DFT results

AlScGa4In2Se12 in P1, #1, -0.75% equibiaxial strain in (010) / GGA-PBEsol / calculated direct gap E_g,dir: 0.861 eV
high quartz (SiO2), +3% equibiaxial strain in (10-10) / GLLB-SC / average electron effective mass: 0.56 m_0 [measured: SiO2 (amorphous): electron mass 0.5 m_e (film, tunnelling effective mass, thermally grown thin oxide, Fowler-Nordheim tunnelling)]
TiMg2SiO6 in R3, #146 / GGA-PBEsol / volume: 9.5 Å³ per atom
TiCaO3 in P4mm, #99, in the PbTiO3 lattice / HSE / calculated band gap: 3.89 eV [measured: TiCaO3 (Pnma): band gap 3.4 eV (n-type)]
In2SbP in P-4m2, #115 / PET-OMAD-S (machine-learned potential) / volume: 29.7 Å³ per atom
WNbLiO6 in R3, #146 / r²SCAN / calculated band gap: 2.96 eV
InGa3Se3S in P3m1, +0.75% biaxial strain in the (0001) plane / PBE0@PBE / calculated direct gap E_g,dir: 1.875 eV
IrLaGe3 in I4mm, #107 / GGA-PBEsol / ΔE_f: -0.77 eV per atom
Bi7Cs3Se12 in Cm, #8, ε_[100] = +1%, uniaxial / GGA-PBEsol / distance from Se to its farthest first-shell neighbor: 3.178 Å / average lateral strain: -0.270 %
ilmenite-type ZnSiO3 / GGA-PBE / softest optical mode frequency at q = 0 (negative if unstable): 131.3 cm^-1
Al3AsSb2 in Imm2, #44, in the Ga3AsSb2 lattice / PET-OMAD-S (machine-learned potential) / softest optical mode frequency at q = 0 (negative if unstable): 61.81 cm^-1
W4S7Te in Cm, #8, ε_[100] = -1.6%, uniaxial / vdW-DF2 / average electron effective mass: 0.57 m_0
CrPCl, sheet, uniaxially strained in-plane by +2%, normal to a shortest lattice vector / GGA-PBEsol / highest spin magnetic moment among all atomic sites: 2.149 μ_B / strain energy: 2.192 meV per atom / σ_2D (uniaxial, tensile positive): 1.024 N/m
GaZnYO4 in R3m, #160, +1.6% (10-10) biaxial strain, out-of-plane dimension fixed / GGA-PBE (remark: doubtful) / hole effective mass (harmonic mean over directions): 1.694 m_0
Al4CaSrSi4 in P2/m, #10, -1% equibiaxial strain in (001) / GGA-PBE / strain energy: 2.078 meV per atom / avg. in-plane stress (+ = tension): -1.563 GPa
ZnMg3O4 in Cmmm, #65 / r2SCAN+D4 / energy per atom referenced to the P4/mmm structure: -0.61 meV per atom